According to r2SCAN, Th5GeS4 in Immm has a bulk modulus of 114 GPa.
According to r2SCAN, tetragonal BaAuSn$_{3}$ intermetallic in I4mm has a bulk modulus of 56 GPa.
At the r2SCAN level, orthorhombic terbium platinum silicide Tb$_{3}$Pt$_{2}$Si$_{3}$ in Cmcm shows a bulk modulus of 112 GPa.
At the r2SCAN+U level, monoclinic NbMnLaCaO$_{6}$ in Pc shows a bulk modulus of 150 GPa.
According to r2SCAN+rVV10, orthorhombic niobium tungsten boride NbWB$_{2}$ in Amm2 has a bulk modulus of 319 GPa.
At the r2SCAN level, monoclinic La$_{3}$PtSn$_{3}$ intermetallic in C2/m shows a bulk modulus of 69 GPa.
According to r2SCAN+U, cubic GaScCa$_{3}$Si$_{3}$O$_{12}$ in Ia$\bar{3}$ has a bulk modulus of 153 GPa.
According to r2SCAN, Co7Pt3 in C2/m has a bulk modulus of 212 GPa.
At the r2SCAN level, monoclinic RuLaCaNaO$_{6}$ in Pc shows a bulk modulus of 107 GPa.
At the r2SCAN level, triclinic RhCd$_{16}$Hg$_{15}$O$_{16}$Se$_{16}$ in P1 shows a bulk modulus of 57 GPa.
According to r2SCAN+rVV10, α-Ca$_{3}$N$_{2}$ has a bulk modulus of 74 GPa.
At the r2SCAN level, KTlGeTe5 in I4/mcm shows a bulk modulus of 21 GPa.
According to r2SCAN+U, monoclinic FeMgP$_{4}$O$_{12}$ in C2/c has a bulk modulus of 69 GPa.
At the r2SCAN level, tetragonal VRu$_{4}$Ga$_{3}$ intermetallic in I4/mmm shows a bulk modulus of 243 GPa.
At the r2SCAN+rVV10 level, rhombohedral lithium silicide Li$_{2}$Si in R$\bar{3}$m shows a bulk modulus of 34 GPa.
According to r2SCAN, tetragonal sodium iridium silicide NaIr$_{2}$Si$_{2}$ in I4/mmm has a bulk modulus of 140 GPa.